Simulation summary

crystal; space group; system; theory; remark; result
noncentrosymmetric orthorhombic Pca2₁ polymorph of ZrO2; -; (001) film, 0% biaxial strain, homogeneous switching with exchange of the polar and spacer layers; HSE06 on r2SCAN+rVV10 geometries; -; calculated band gap (at the transition state) 5.87 eV
wurtzite ZnO with 50% Mg on the cation sublattice, the Mg atoms occupying only every other basal plane; -; mechanically free, Zn24Mg24O48 cell, lowest of the unconstrained pathways found for reversing the polarization of 48 formula units; HSE06 on r2SCAN+rVV10 geometries; -; calculated band gap (at the transition state) 3.49 eV
wurtzite GaN doped with 16.7% La on the cation sites; -; (0001) film, -1% biaxial strain, Ga40La8N48 SQS cell, homogeneous polarization switching via the h-BN-like structure; HSE06 on r2SCAN+rVV10 geometries; -; calculated band gap (at the transition state) 2.13 eV
tetragonal polymorph of Hf0.5Zr0.5O2 (P42/nmc) with silicon replacing 12.5% of the host cations; -; relaxed lattice parameters and positions (zero stress), one Hf14Zr14Si4O64 SQS, no configurational averaging; r2SCAN+rVV10; "not checked against measurements; the tetragonal cell is distorted, and is tetragonal only on average"; calculated band gap (counting any defect levels) 4.47 eV
SrTiO3-based perovskite alloy with 1 La on the Sr sublattice and 1 Al on the Ti sublattice per 4 formula units; -; most favorable arrangement found, P2 symmetry, no external stress; DD-PBE0 on r2SCAN+rVV10 geometries; not checked against measurements; calculated band gap 3.57 eV
α-PbO2-phase TiO2 with 2 La on the Ti sublattice and 2 Cl on the O sublattice per 8-f.u. supercell; -; most favorable arrangement found, P21 symmetry, no external stress; HSE06 on r2SCAN+rVV10 geometries; "not checked against measurements; the α-PbO2-type cell is partly reconstructed; the α-PbO2-type cell's phonons weren't tested"; calculated band gap 4.49 eV
monoclinic (P21/c) ZrO2 with Zn on 3.12% of the cation sites and compensating vacancies on 1.56% of the O sites; -; clamped to the polar phase's (001) plane at -2% biaxial strain, in its own lowest orientation, one quasi-random Zr31ZnO63 cell; HSE06 on r2SCAN+rVV10 geometries; not checked against measurements; calculated band gap (counting any defect levels) 5.26 eV
Ti7Cl16; Pnnm; -; rev-vdW-DF2; "open d shells are described poorly without a U; on a k-mesh that can miss the band edges"; calculated band gap 0.00 eV
wurtzite AlN with Zn on 16.7% of the cation sites and Zr on 16.7% of the cation sites; -; stress-free, one quasi-random Al32Zn8Zr8N48 cell, uniform polarization reversal through the layered hexagonal structure; HSE06 on r2SCAN+rVV10 geometries; -; calculated band gap (at the transition state) 1.63 eV
tetragonal (P42/nmc) Hf0.5Zr0.5O2 co-doped with Gd on 3.12% and Ga on 3.12% of the cation sites, with compensating vacancies on 1.56% of the O sites; -; relaxed lattice parameters and positions (zero stress), one Hf15Zr15GdGaO63 SQS, no configurational averaging; HSE06 on r2SCAN+rVV10 geometries; "not checked against measurements; 4f levels left out"; calculated band gap (counting any defect levels) 5.68 eV
monoclinic (P21/c) Hf0.5Zr0.5O2 with uncompensated vacancies on 1.56% of the O sites; -; clamped to the polar phase's (001) plane at -2% biaxial strain, in its own lowest orientation, one quasi-random Hf16Zr16O63 cell; HSE06 on r2SCAN+rVV10 geometries; not checked against measurements; calculated band gap (counting any defect levels) 2.40 eV
antipolar orthorhombic (Pbca) ZrO2 with Mg on 3.12% of the cation sites and compensating vacancies on 1.56% of the O sites; -; clamped to the polar phase's (111) plane at +3% biaxial strain, in its own lowest orientation, one quasi-random Zr31MgO63 cell; HSE06 on r2SCAN+rVV10 geometries; not checked against measurements; calculated band gap (counting any defect levels) 5.12 eV